Calculated properties

Compound, Space group, System, Theory, Remark, Result
ring-opening reaction between aqueous H2F3⁻ and the strained-SiO2 model compound Si(OH)2O(SiH2O)2 via Si–O scission at Si(OH)2-O, -, "3 extra explicit H2O, [etchant] = 1 M, associative pathway", PBE0-D3(BJ)/SMD//B3LYP-D4, this method missed its lab check; the change with temperature is unreliable, base-10 logarithm of the per-bond Eyring rate in s⁻¹ at 80 °C and an etchant concentration of 1 mol L⁻¹ 3.3
decomposition of adsorbed cyclo[C(CH3)(SiH2)CHCHCHCH] into the adsorbates cyclo[C(CH3)(SiH)CHCHCHCH] and H on ScSi(010) terminated by Sc and Si (unit cell with c < a < b), -, -, optB88-vdW//rev-vdW-DF2, not checked against measurements, reaction energy at infinite separation of the adsorbed species -0.07 eV
reaction Zr(CH3)* → Zr* + CH3* on Al-terminated D023-ZrAl3(110), -, -, harmonic transition-state theory on rev-vdW-DF2, this method missed its lab check on barriers; the saddle has no imaginary mode on a rigid slab, "decadic logarithm of the forward rate coefficient in s⁻¹ at 200 °C 1.2; decadic logarithm of the forward rate coefficient in s⁻¹ at 300 °C 2.9; decadic logarithm of the forward rate coefficient in s⁻¹ at 400 °C 4.0; log10 of the reverse rate coefficient in s⁻¹ per surface site at 300 °C, for unit coverages of the reacting species 7.4"
reaction Rh(MeCp)(chd)* → Rh(MeCp)* + chd* on Rh(211), -, "chd: 1,3-cyclohexadiene", rev-vdW-DF2, "this method missed its lab check; an adsorbate's ring lies on the surface, and has nearly left its metal; DFT didn't follow the whole path", reaction barrier measured from the adsorbed reactant 0.10 eV
bixbyite yttrium oxide, -, "Sc_Y center, charge +1, spin 1/2, on the Y site with 6 O at a mean 2.28 Å, about C1 symmetry, nucleus: Sc with 6 O at 2.07 to 2.29 Å, part of the defect, 2.29 Å from the atom with the most spin", HSE06, -, atomic spin population (Voronoi partitioning) -0.011 electrons; Ns↑ − Ns↓ in the atom's PAW sphere -0.001 electrons; net p-electron spin within the atom's projector augmented-wave sphere -0.002 electrons; d-projected spin magnetization within the atom's PAW sphere -0.009 electrons
gaseous SbCl2(NiPr2), -, name: dichloro(diisopropylamido)antimony, ωB97M-V without VV10//ωB97X-D3(BJ), -, μ 3.79 D
gaseous TaCl4, -, name: tantalum tetrachloride, G0W0@ωB97X-D3(BJ)//ωB97X-D3(BJ), not checked against measurements, "binding energy of occupied level 1, counted from the highest, with levels of like energy grouped 7.6 eV; binding energy of occupied level 2, counted from the highest, with levels of like energy grouped 12.1 eV; binding energy of occupied level 3, counted from the highest, with levels of like energy grouped 12.8 eV; binding energy of occupied level 4, counted from the highest, with levels of like energy grouped 13.0 eV; binding energy of occupied level 5, counted from the highest, with levels of like energy grouped 13.5 eV; binding energy of occupied level 6, counted from the highest, with levels of like energy grouped 13.7 eV"
"bare, unpassivated (001) surface of the C54 polymorph of TiSi2", -, "surface Si atom (bonded to 2 Si and 4 Ti, and to Si of the adsorbate; 0.1 Å above the adsorbate-free surface's top heavy atom; one of 2 alike) beside intact adsorbed SiF2, surface coverage 0.64 nm⁻²", PBEsol ΔSCF on r2SCAN+rVV10 geometries, "its lab check passed, but had no case like this; the thin slab distorts; the surface is metastable, as it has a lower form; a bond of the surface opens", "binding energy of the Si 2p3/2 photoemission line (zero at the Fermi level, calibrated using one measured line) 99.23 eV; Si 2p3/2 chemical shift referenced to the substrate's own Si 2p3/2 line 0.07 eV"
gallium nitride (GaN), -, "Zn_Ga–F_N center, charge state +1, Cs symmetry", RPBE at r2SCAN's lattice, -, mean separation of the defect's fluorine atom from 3 neighbouring gallium atoms 2.146 Å
α-cristobalite SiO2 cut along the (101) plane and hydroxylated to 4.9 Q³ Si–OH groups per nm², -, "etch step (*CH2)Si(CH3)3 + HF(g) + NH3(g) → *CH3 + NH3(g) + SiF(CH3)3(g) (HF breaking the last Si-C back bond, with NH3 as the proton's relay), cell area 1.63 nm²", HSE06-D3(BJ)//r2SCAN+rVV10 with a CCSD(T) cluster correction, r2SCAN+rVV10 missed its lab check on barriers; a barrierless path may exist; the saddle covers only part of the step, E_act (adsorbed reactants → TS) 2.11 eV; transition-state energy minus the sum of the isolated reactant energies 0.72 eV; backward barrier from the surface-bound products 2.88 eV
"Al(C2H5)2Cl* → Al(C2H5)2* + Cl*, Al/Cu-terminated θ-CuAl2(101)", -, -, harmonic transition-state theory on r2SCAN+rVV10//rev-vdW-DF2, the same calculation in rev-vdW-DF2 missed its lab check on barriers, "decadic logarithm of the forward rate coefficient in s⁻¹ at 200 °C 11.5; decadic logarithm of the forward rate coefficient in s⁻¹ at 300 °C 11.7; decadic logarithm of the forward rate coefficient in s⁻¹ at 400 °C 11.8; log10 of the reverse rate coefficient in s⁻¹ per surface site at 300 °C, for unit coverages of the reacting species 12.3; log10 γ at 300 °C, γ = reaction probability per gas-surface collision 0.0"
rutile germanium dioxide, "P4_2/mnm, tetragonal", "Au_Ge center, charge 0, spin 1/2, about C2h symmetry, nucleus: O with 3 Ge at 1.87 to 1.90 Å, 4.47 Å from the atom with the most spin, mean of 4 alike", HSE06, -, principal component of A(¹⁷O) with the smallest absolute value -1.09 MHz; intermediate-magnitude principal value of the ¹⁷O hyperfine tensor -1.22 MHz; principal component of A(¹⁷O) with the largest absolute value -5.92 MHz; core-polarization contribution to the ¹⁷O isotropic hyperfine coupling constant 1.13 MHz
amorphous 5:1:3 indium-gallium-zinc oxide, -, "Zn atom (with a share of the trapped electrons; neighbours O at 2.01, 2.03 and 2.04 Å; nearest metal Zn at 2.66 Å; 1.55 Å from the defect) at an O vacancy (charge 0; the missing O was bonded to 2 In and 2 Zn; nearest metals Zn at 1.6 Å, Zn at 1.7 Å, In at 2.0 Å, In at 2.3 Å and Ga at 3.3 Å)", r2SCAN ΔSCF, not checked against measurements; a learned potential made the glass; the structure isn't a minimum in HSE06, XPS chemical shift ΔEb of the Zn 2p level relative to its mean in the defect-free film 0.48 eV
cubic diamond (carbon), -, "Mn at a substitutional site, charge +1, spin 1, about C3v symmetry, nucleus: C with 4 C at 1.54 to 1.55 Å, 2.97 Å from the atom with the most spin, mean of 12 alike", HSE06, -, isotropic ¹³C hyperfine coupling constant -1.09 MHz; ¹³C anisotropic hyperfine parameter b (A∥ = a + 2b) 0.89 MHz; atomic spin population (Voronoi partitioning) -0.002 electrons; net p-electron spin within the atom's projector augmented-wave sphere -0.002 electrons
aluminum nitride (AlN), -, "Ca_Al–Be_Al center, minimum-energy configuration at every charge state", r2SCAN, the pair may not be bound; its two charges lie on unlike sites or axes; not checked against measurements, E(1-/2-) - E_VBM 1.58 eV; pressure coefficient of the (-1/-2) charge transition level with respect to the valence band edge 9 meV/GPa; pressure coefficient of EC − ε(-1/-2) 33 meV/GPa
zirconium monosilicide (ZrSi), "Cmcm, orthorhombic", V_Zr–O_i center, PBEsol, not checked against measurements, "ΔEf relative to the most stable O site (Zr-rich limit set by E_f = 0 for a native defect) 6.68 eV; ΔEf relative to the most stable O site (Si-rich limit set by E_f = 0 for a native defect) 0.65 eV; defect formation energy relative to the lowest-energy O site, with chemical potentials halfway between their extremes 2.79 eV"
reaction Ir(CH2CHCHCH2)(Cp)* + O* → Ir(CH2CHCHCH2)* + cyclo[CH(O)CHCHCHCH]* on Ir(100), -, -, optB88-vdW//rev-vdW-DF2, this method puts whole depositions too far uphill, reaction energy at infinite separation of the adsorbed species -3.62 eV
amorphous Ga-Zn oxide (Ga:Zn = 2:1), -, "O atom (bonded to 2 Ga and 1 Zn; 3.68 Å from the defect) at interstitial H (charge +1; as a hydroxyl; nearest metals Ga at 2.5 Å, Zn at 2.6 Å, Ga at 3.2 Å, Zn at 3.3 Å and Ga at 3.3 Å)", HSE06 on r2SCAN geometries, such values missed their lab check; a learned potential made the glass; includes a lasting rearrangement of the glass, ¹⁷O quadrupolar coupling constant C_Q 5.76 MHz
bare monoclinic ZrO2(-111), -, "intact adsorbed Si2Cl6, coverage 0.75 per nm²", r2SCAN on r2SCAN+rVV10 geometries, "at best metastable, as a reacted form is lower", ΔE_vac relative to the adsorbate-free surface 0.80 eV
IrSi, Pnma, "(100) surface, MnP-type structure, axes b < a < c, 16.6 Å slab, with a stepped cut in a cell of 6.50 × 7.06 Å at 63°, on one of the slab's two faces, for the Ir atom 0.69 Å below the outermost atom", r2SCAN, -, net Bader charge -1.17 e; shortest Ir-Si interatomic distance 2.264 Å
interstitial O in amorphous In-Ga oxide (In:Ga = 1:5), -, "at a site where it rests at charge 0 as a peroxide ion, with O bonded to Ga at 1.86 Å, Ga at 2.35 Å, and O bonded to Ga at 2.04 Å, Ga at 2.19 Å, In at 2.32 Å", r2SCAN, "a learned potential made the glass; not checked against measurements, and a related check on crystals missed; a single hole may be bound too weakly; one site in one model; includes a lasting rearrangement of the glass", effective correlation energy U -0.51 eV
germanium (Ge), -, "Pt_i center, neutral charge state", PBEsol (partly with r2SCAN force constants) + T-matrix, "not checked against measurements; from a small supercell, whose images affect the defect strongly; the host's gap nearly or wholly closes in this functional; rough, as an atom is too loosely held to be harmonic; sensitive to a small gap between the defect's levels", lowest phonon scattering resonance frequency (sharp or broad) from phase-shift analysis 0.87 THz
"zinc-blende ZnS(110), with one H2S for each top Zn, a third of them split into SH and H", -, "band of the bend of SH bonded to Hf and Zn (the 4th highest in wavenumber of 4 such; one mode per cell) at the reacting site after the step S-H* + HfCl4 → S-HfCl3* + HCl, 1.2 nm² cell", PBEsol, "not checked against measurements; the product may have lower forms; less sure, as it couples to atoms that were held", absolute IR intensity A per cell (E-field perpendicular to the surface) 0.8 km/mol
amorphous In-Ga-Zn oxide (In:Ga:Zn = 1:4:1), -, "Ga atom (bonded to 6 O; 3.85 Å from the defect) at an O vacancy holding two H (charge 0; as two H on metals; the missing O was bonded to 1 In, 1 Ga and 1 Zn; nearest metals Ga at 1.7 Å, Zn at 2.1 Å, In at 2.3 Å, Ga at 3.3 Å and Ga at 3.7 Å)", LAK on r2SCAN geometries, such values missed their lab check; a learned potential made the glass, ⁷¹Ga QCC (C_Q) -26.6 MHz